DFT results

HSE06 on r²SCAN geometries run on amorphous InGaZnO4 of low density (5.53 g/cm³), O atom (bonded to 2 In, 1 Ga and 1 Zn; 3.04 Å from the defect) at interstitial H (charge -1; as H on metal; nearest metals In at 1.8 Å, In at 2.3 Å, Ga at 3.2 Å, Zn at 3.5 Å and Ga at 3.5 Å) (remark: such values missed their lab check; a learned potential made the glass; usually not the lowest form at this charge; the sign means little, as η is near 1) finished: quadrupole coupling C_Q of ¹⁷O = -2.52 MHz
LAK on r²SCAN geometries run on amorphous Ga-Zn-O with Ga:Zn = 1:1, O atom (of a hydroxyl; neighbours Ga at 1.83 Å (which has 4 O), Zn at 2.00 Å (4 O); H at 1.035 Å; 1.04 Å from the defect) at interstitial H (charge +1; as a hydroxyl; nearest metals Ga at 2.3 Å, Zn at 2.3 Å, Ga at 2.4 Å, Ga at 2.6 Å and Zn at 2.8 Å) (remark: such values missed their lab check; a learned potential made the glass) finished: quadrupole coupling C_Q of ¹⁷O = 4.23 MHz, field-gradient asymmetry η = 0.72
DFT (r2SCAN) run on Ga₂O₃ in the amorphous phase, O atom (bonded to 4 Ga at 1.94 to 2.06 Å), pristine structure from quench run 2 (remark: such values missed their lab check; a learned potential made the glass) finished: quadrupole coupling C_Q of ¹⁷O = -1.97 MHz, field-gradient asymmetry η = 0.81
HSE06 on r²SCAN geometries run on amorphous In-Ga-Zn oxide (In:Ga:Zn = 1:3:2), O atom (neighbours Ga at 1.86 Å (which has 4 O), Ga at 1.99 Å (4 O), Zn at 2.00 Å (4 O), In at 2.38 Å (5 O); 2.38 Å from the defect) at an O vacancy holding one H (charge +1; as H on metal; the missing O was bonded to 2 In and 1 Ga; nearest metals Ga at 1.8 Å, In at 2.1 Å, In at 2.2 Å, Ga at 3.1 Å and Ga at 3.2 Å) (remark: such values missed their lab check; a learned potential made the glass) finished: quadrupole coupling C_Q of ¹⁷O = -3.09 MHz, field-gradient asymmetry η = 0.58
LAK on r²SCAN geometries run on amorphous In-Zn-O with In:Zn = 1:5, O atom (bonded to 2 In and 1 Zn; 3.44 Å from the defect) at an O vacancy holding one H (charge -1; as H on metal; the missing O was bonded to 3 In; nearest metals In at 2.1 Å, In at 2.1 Å, In at 2.3 Å, In at 3.5 Å and Zn at 3.5 Å) (remark: such values missed their lab check; a learned potential made the glass; it may ionize in a larger cell; metals trap two of the electrons, and in HSE06 such forms are almost never as stable as charge +1) finished: quadrupole coupling C_Q of ¹⁷O = 4.87 MHz
DFT (r2SCAN) run on amorphous In-Ga-Zn oxide (In:Ga:Zn = 1:1:2), O atom (bonded to 1 Ga and 2 Zn at 1.86 to 2.06 Å), defect-free, quenched sample 3 (remark: such values missed their lab check; a learned potential made the glass) finished: quadrupole coupling C_Q of ¹⁷O = 3.70 MHz, field-gradient asymmetry η = 0.66
HSE06 on r²SCAN geometries run on amorphous 3:1:2 indium-gallium-zinc oxide, O atom (bonded to 1 In, 1 Ga and 1 Zn at 1.80 to 2.07 Å), pristine structure from quench run 3 (remark: such values missed their lab check; a learned potential made the glass) finished: quadrupole coupling C_Q of ¹⁷O = 5.18 MHz
LAK on r²SCAN geometries run on amorphous 10:1:1 indium-gallium-zinc oxide, O atom (bonded to 4 In at 2.12 to 2.26 Å), pristine structure from quench run 4 (remark: such values missed their lab check; a learned potential made the glass) finished: quadrupole coupling C_Q of ¹⁷O = 1.36 MHz
HSE06 on r²SCAN geometries run on amorphous 2:1:3 indium-gallium-zinc oxide, O atom (bonded to 3 In and 1 Zn; 2.80 Å from the defect) at an O vacancy holding one H (charge +1; as H on metal; the missing O was bonded to 2 In and 1 Zn; nearest metals Zn at 1.8 Å, In at 2.0 Å, In at 2.3 Å, In at 3.3 Å and Zn at 3.5 Å) (remark: such values missed their lab check; a learned potential made the glass) finished: quadrupole coupling C_Q of ¹⁷O = 1.92 MHz
HSE06 on r²SCAN geometries run on amorphous In-Ga-Zn oxide (In:Ga:Zn = 2:1:2), O atom (bonded to 2 In and 1 Ga; 3.37 Å from the defect) at an O vacancy (charge 0; the missing O was bonded to 3 In; nearest metals In at 1.8 Å, In at 1.9 Å, In at 2.5 Å, In at 3.2 Å and Zn at 3.5 Å) (remark: such values missed their lab check; a learned potential made the glass) finished: quadrupole coupling C_Q of ¹⁷O = 3.82 MHz
DFT (r2SCAN) run on amorphous 2:2:1 indium-gallium-zinc oxide, O atom (bonded to 1 In, 1 Ga and 2 Zn at 1.87 to 2.27 Å), pristine structure from quench run 6 (remark: such values missed their lab check; a learned potential made the glass) finished: quadrupole coupling C_Q of ¹⁷O = -3.62 MHz, field-gradient asymmetry η = 0.27
LAK on r²SCAN geometries run on amorphous 4:2:3 indium-gallium-zinc oxide, O atom (bonded to 3 In and 1 Zn; 2.91 Å from the defect) at interstitial H (charge +1; as a hydroxyl; nearest metals Zn at 2.3 Å, Zn at 2.6 Å, Zn at 2.7 Å, In at 2.8 Å and In at 2.8 Å) (remark: such values missed their lab check; a learned potential made the glass) finished: quadrupole coupling C_Q of ¹⁷O = 1.55 MHz
LAK on r²SCAN geometries run on amorphous 4:1:1 indium-gallium-zinc oxide, O atom (bonded to 3 In and 1 Zn; 2.87 Å from the defect) at interstitial H (charge -1; as H on metal; nearest metals In at 1.8 Å, In at 1.9 Å, Zn at 3.1 Å, In at 3.3 Å and Ga at 3.3 Å) (remark: such values missed their lab check; a learned potential made the glass; usually not the lowest form at this charge) finished: quadrupole coupling C_Q of ¹⁷O = -1.48 MHz
HSE06 on r²SCAN geometries run on amorphous In-Ga-O with In:Ga = 1:1, O atom (bonded to 3 In and 1 Ga at 1.90 to 2.36 Å), pristine structure from quench run 1 (remark: such values missed their lab check; a learned potential made the glass) finished: quadrupole coupling C_Q of ¹⁷O = -3.29 MHz